r²SCAN+SOC predicts that the (110) Ca2YZn3 surface (space group P4/mmm, No. 123) (10.1 Å thick film) has an average DOS within approximately ±0.2 eV of the Fermi level of 0.670 states/eV per atom.
HSE06 gives LaNbPO (space group P4/nmm, No. 129) an average DOS within approximately ±0.2 eV of the Fermi level of 0.339 states/eV per atom.
optB88-vdW gives MgScGa (space group P63/mmc, No. 194) an average DOS within approximately ±0.2 eV of the Fermi level of 0.244 states/eV per atom.
TASK predicts that the (001) surface of In3AsS2 (space group Immm) (11.9 Å film) has an average DOS within approximately ±0.2 eV of the Fermi level of 0.268 states/eV per atom.
MS-PBEl predicts that a (110)-cut slab of YZr2Ga (roughly 8 angstroms thick, using the ordered phase's crystallographic axes, outermost zirconium atoms replaced by hafnium) has an average DOS within approximately ±0.2 eV of the Fermi level of 1.090 states/eV per atom.
PBEsol predicts that the (110) surface of Mg3Sc4Hf (space group P4/mmm) (9.1 Å film) has an average DOS within approximately ±0.2 eV of the Fermi level of 1.410 states/eV per atom.
r2SCAN gives the (110) V2Pd5 surface (space group C2/c, No. 15) (8.7 Å thick film) an average DOS within approximately ±0.2 eV of the Fermi level of 0.803 states/eV per atom, a spin polarisation near the Fermi level of 38.34 % and a largest single-site spin moment (m_max) of 1.947 μ_B.
r²SCAN+D3(BJ) gives the (110) MgYPdAg surface (space group F-43m, No. 216) (16.8 Å thick film) an average DOS within approximately ±0.2 eV of the Fermi level of 0.621 states/eV per atom.
vdW-DF predicts that Zr3RuO (space group Cmcm, No. 63) has an average DOS within approximately ±0.2 eV of the Fermi level of 0.593 states/eV per atom.
PBEsol gives the (001) VCoSi surface (space group Pnma, No. 62) (6.8 Å thick film) an average DOS within approximately ±0.2 eV of the Fermi level of 1.268 states/eV per atom.
HSE06 predicts that the (100) Ni2AuZn surface (space group Pmmn, No. 59) (8.5 Å thick film) (remark: doubtful: the cells may differ in a second way, such as a distortion that only some of them made, so their differences needn't come from the stated change) has an average DOS within approximately ±0.2 eV of the Fermi level of 0.515 states/eV per atom.
PBEsol gives a (001)-cut slab of AuSn4 (thickness ≈ 10 Å) an average DOS within approximately ±0.2 eV of the Fermi level of 0.453 states/eV per atom.
r2SCAN predicts that HfTiMo2N4 (space group C2/m, No. 12) has an average DOS within approximately ±0.2 eV of the Fermi level of 0.411 states/eV per atom.
PBEsol predicts that the (110) BaCa2Mg surface (space group P4mm, No. 99) (8.7 Å thick film) (remark: doubtful) has an average DOS within approximately ±0.2 eV of the Fermi level of 1.430 states/eV per atom.
r2SCAN gives Sr2Pd2Ga (space group Fdd2, No. 43) an average DOS within approximately ±0.2 eV of the Fermi level of 0.502 states/eV per atom.
HISS gives a (100)-cut slab of FePd2Cu (~8 Å slab cut parallel to the {110} planes of the tetragonal parent structure) (remark: doubtful: the cells may be in different spin or electronic states, so their differences needn't come from the stated change) an average DOS within approximately ±0.2 eV of the Fermi level of 0.191 states/eV per atom, a spin polarisation near the Fermi level of 8.07 % and a largest single-site spin moment (m_max) of 3.626 μ_B.
r2SCAN gives a (100) slab of iridium monoboride (IrB) (space group Cmcm, No. 63) (10.1 Å thick film) an average DOS within approximately ±0.2 eV of the Fermi level of 0.258 states/eV per atom.
PBEsol predicts that the (010) FePdSb4 surface (space group P21/c, No. 14) (12.7 Å thick film) (remark: doubtful: the cells may differ in a second way, such as a distortion that only some of them made, so their differences needn't come from the stated change) has an average DOS within approximately ±0.2 eV of the Fermi level of 0.476 states/eV per atom.
PBEsol gives the (110) surface of Pd8Si2S (space group C2/m) (7.6 Å film) (remark: doubtful: the cells may differ in a second way, such as a distortion that only some of them made, so their differences needn't come from the stated change) an average DOS within approximately ±0.2 eV of the Fermi level of 0.481 states/eV per atom.
mTASK predicts that YCoSi (space group P4/nmm) has an average DOS within approximately ±0.2 eV of the Fermi level of 0.333 states/eV per atom.
HSE06 gives the (010) surface of ZrNbNiP (space group P21/m) (3.6 Å film) an average DOS within approximately ±0.2 eV of the Fermi level of 0.457 states/eV per atom.
r²SCAN+SOC gives the (100) HfZr2Ga2 surface (space group P4/mbm, No. 127) (7.2 Å thick film) an average DOS within approximately ±0.2 eV of the Fermi level of 1.276 states/eV per atom.
optB88-vdW predicts that the (10-10) ZrNb2CN2 surface (space group P-3m1, No. 164) (10.9 Å thick film) has an average DOS within approximately ±0.2 eV of the Fermi level of 0.393 states/eV per atom.
MS1 gives ordered Hf0.5Ti0.5Ni (space group P21/m, No. 11) an average DOS within approximately ±0.2 eV of the Fermi level of 0.616 states/eV per atom.